- gas-phase reaction Ge(hmds)2 + H2O → Ge(hmds)(OH) + SiMe3(NHSiMe3), hmds: bis(trimethylsilyl)amido: PBE0-D3(BJ) magnitude of the transition state's imaginary frequency 901 cm-1, O-H distance in the transition state (breaking bond) 1.146 Å, Ge-N distance in the transition state (breaking bond) 2.164 Å, N-H distance in the transition state (forming bond) 1.377 Å, Ge-O distance in the transition state (forming bond) 2.067 Å
- the gas-phase reaction V(NiPr2)4 → V(NHiPr)(NiPr2)3 + propene: PBE0-D3(BJ) magnitude of the transition state's imaginary frequency 898 cm-1, C-H distance in the transition state (breaking bond) 1.690 Å, N-C distance in the transition state (breaking bond) 1.536 Å, N-H distance in the transition state (forming bond) 1.143 Å
- gas-phase reaction HfEt(NMe2)3 → HfH(NMe2)3 + C2H4: PBE0-D3(BJ) magnitude of the transition state's imaginary frequency 255 cm-1, C-H distance in the transition state (breaking bond) 1.814 Å, Hf-C distance in the transition state (breaking bond) 2.572 Å, Hf-H distance in the transition state (forming bond) 1.905 Å
- the gas-phase reaction GaH3 + HF → GaH2F + H2: PBE0-D3(BJ) magnitude of the transition state's imaginary frequency 1043 cm-1, F-H distance in the transition state (breaking bond) 1.183 Å, Ga-H distance in the transition state (breaking bond) 1.763 Å, H-H distance in the transition state (forming bond) 1.026 Å, Ga-F distance in the transition state (forming bond) 2.013 Å